Simulation summary

PBEsol on r2SCAN+rVV10 geometries gives rutile TiO₂ with 2 Ti replaced by Sc and 1 by W in a supercell of 16 formula units (lowest arrangement found, stress-free, space group Cm, the ideal rutile cell's axes a ≤ b) (remark: not checked against measurements; the rutile cell can't hold a distortion that may lower it) an average scandium Born charge along a of 4.39 e, an avg. Sc Born effective charge (BEC, bb component) of 4.39 e, an average dynamical effective charge of scandium in the c direction of 5.23 e, an average oxygen Born charge along a of -3.00 e, an avg. O Born effective charge (BEC, bb component) of -3.00 e and an average dynamical effective charge of oxygen in the c direction of -3.62 e.